DFT results

hybrid DFT (HSE06) gives Mg₂Cd₃S₃Te₂ in R3m (+1.6% uniaxial strain along [11-20], other dimensions held) a mean nearest-neighbour distance of 2.581 Å, a d_min(S–first shell) of 2.454 Å and a longest S–neighbour distance in the first coordination sphere of 2.618 Å.
DFT (r2SCAN) predicts that BaSrZn4 in P6/mmm (on the lattice of BaSrAu4) has a mean nearest-neighbour distance of 2.990 Å and an average distance from the Zn site to its 3 nearest neighbors of 2.769 Å.
DFT (PBEsol) predicts that MnAgF₆ in R3̄ (on the lattice of ReAgF6) has a mean nearest-neighbour distance of 1.864 Å and an average distance from the Mn site to its 6 nearest neighbors of 1.801 Å.
DFT (r2SCAN) gives Sn₄SSe₂Te in P4/mmm (on the lattice of Pb4SSe2Te) a mean nearest-neighbour distance of 3.007 Å and an average distance from the Sn site to its 6 nearest neighbors of 3.116 Å.
r2SCAN+D3(BJ) predicts that YHBr2 in P63/mmc (+2.4% biaxial strain in the (0001) plane, other dimensions held) has a mean nearest-neighbour distance of 2.598 Å, a d_min(Br–first shell) of 2.939 Å and a longest Br–neighbour distance in the first coordination sphere of 2.939 Å.
DFT (r2SCAN) predicts that Sn₆SiO₈ in F4̄3m (+2.25% shear strain between [110] and [001]) has a mean nearest-neighbour distance of 1.933 Å, a d_min(O–first shell) of 1.632 Å and a longest O–neighbour distance in the first coordination sphere of 2.102 Å.
r2SCAN+D3(BJ) predicts that ZrPtS2Se2 in P3m1 (on the lattice of TiPtS2Se2) has a mean nearest-neighbour distance of 2.493 Å and an average distance from the Zr site to its 6 nearest neighbors of 2.589 Å.
DFT (r2SCAN) predicts that AlAsO₄ (aluminum orthoarsenate) in I4̄ (on the lattice of AlPO4) has a mean nearest-neighbour distance of 1.692 Å and an average distance from the As site to its 4 nearest neighbors of 1.682 Å.
DFT (r2SCAN) predicts that Hf₂Nb₂CN in Cmmm (on the lattice of Hf2Zr2CN) has a mean nearest-neighbour distance of 2.224 Å and an average distance from the Nb site to its 3 nearest neighbors of 2.293 Å.
DFT (r2SCAN) predicts that Pt₃CuAl₂ in P3m1 (+3.6% biaxial strain in the (0001) plane, other dimensions held) has a mean nearest-neighbour distance of 2.571 Å, a d_min(Cu–first shell) of 2.642 Å and a longest Cu–neighbour distance in the first coordination sphere of 2.935 Å.
HSE06+D3 gives BiSeBr (bismuth selenide bromide) in P2₁/m (+1.12% shear strain between [010] and [100]) a mean nearest-neighbour distance of 2.888 Å, a d_min(Br–first shell) of 3.059 Å and a longest Br–neighbour distance in the first coordination sphere of 3.101 Å.
HSE06+D3 gives CSbO₃ in R3̄m (on the lattice of CBiO3) a mean nearest-neighbour distance of 1.531 Å and an average distance from the Sb site to its 6 nearest neighbors of 2.531 Å.
DFT (r2SCAN) gives Rb2Cu2SSe in Amm2 (on the lattice of Cs2Cu2SSe) a mean nearest-neighbour distance of 2.654 Å and an average distance from the Rb site to its 9 nearest neighbors of 3.725 Å.
DFT (r2SCAN) predicts that Ga2BAs3 in I-4m2 (+3% biaxial strain in the (001) plane, other dimensions held) has a mean nearest-neighbour distance of 2.348 Å, a d_min(B–first shell) of 2.253 Å and a longest B–neighbour distance in the first coordination sphere of 2.253 Å.
r2SCAN+D3(BJ) predicts that Sn₂S₃Te in P3̄m1 (+1% biaxial strain in the (0001) plane, other dimensions held) has a mean nearest-neighbour distance of 2.656 Å, a d_min(S–first shell) of 2.613 Å and a longest S–neighbour distance in the first coordination sphere of 2.613 Å.
DFT (r2SCAN) gives PbZn₃Se₂Te₂ in R3m (on the lattice of HgZn3Se2Te2) a mean nearest-neighbour distance of 2.556 Å and an average distance from the Pb site to its 4 nearest neighbors of 2.979 Å.